Within GGA-PBEsol, the (001) surface of fcc gold (thickness t = 16.3 Å) is found to have a work function of 5.23 eV. In experiments on it, the work function is 5.47 eV (fcc, single crystal, (001) face).

The (11-20) surface of ZrVC₂ [#166] (thickness t = 6.2 Å) was studied in r2SCAN meta-GGA, where its mean distance to the closest neighbouring atom equals 1.997 Å, its slab thickness between the outermost nuclei equals 4.800 Å and its shortest nearest-neighbor distance equals 1.902 Å.

Within DFT-LDA, the (001) surface of rutile germanium oxide [#136] (thickness t = 7.2 Å) (remark: doubtful: it includes the strain energy of another functional's geometry) is found to have a surface energy σ of 2.68 J/m².

W₂MoS₄Se₂ [#8] was studied in GLLB-SC, where its computed Eg^dir equals 1.906 eV.

Within MACE-MPA-0 (machine-learned potential), a neutral native Ge interstitial in ordered GeS₀.₅Se₀.₅ [#8] (36-atom cell, chemical potentials of the pure elements) is found to have an E_form of 1.30 eV.

Within SCAN, In₃P₂Sb [#156] is found to have a computed electronic gap between occupied and empty levels of 0.000 eV.

Ta₂Mo₃ [#69] was studied in MACE-MPA-0 (machine-learned potential), where its lowest q = 0 optical phonon frequency ν_opt (minus sign if imaginary) equals 72.53 cm^-1.

The (110) surface of Li₂RhGa [#216] (thickness t = 8.4 Å) was studied in GGA-PBE, where its work function equals 3.60 eV.

Within PET-MAD-S 1.6+D3(BJ) (machine-learned potential), a free-standing 2D crystal of Pb₃SnO₄ [#6] (2-layer slab) is found to have a cleavage energy Ecl of 0.50 J/m².

Within GGA-PBEsol, the (100) surface of ordered Ge₀.₅Si₀.₅O₂ [#31] (thickness t = 5.6 Å) is found to have a CBM depth below vacuum of 5.28 eV.

Within DFT-LDA, Nb replacing Ta in YTaC₂ [#166] (1 out of 7) is found to have an a-axis length of 3.249 Å, a c of 16.53 Å, an avg. dopant–NN distance (6 neighbors) of 2.234 Å and a volumetric strain based on volume per atom of 0.078 %.

A neutral native Ga interstitial in Hf₅Ga₃ [#193] (32-site supercell, μ_Ga at the Ga-rich limit) was studied in GGA-PBE (remark: doubtful: it includes the strain energy of another functional's geometry), where its E_form equals 0.66 eV.